First-principles data

CrSBr (space group Pmmn) by r2SCAN+rVV10 => ρ 4.09 g/cc, energy relative to competing phases -3 meV per atom, cohesive energy E_c 3.84 eV atom⁻¹; vs expt.: density 4.099 g/cm³ (single crystal, 294 K, X-ray density, single-crystal X-ray diffraction)